{"compound": "Cu2CdSnTeSe3", "space_group": "Cm, monoclinic", "method": "r2SCAN+rVV10", "average volume per atom [Å³/atom]": 25.5}
{"compound": "Ag4CdIn", "space_group": "F-43m, cubic", "method": "r2SCAN", "average volume per atom [Å³/atom]": 19.7}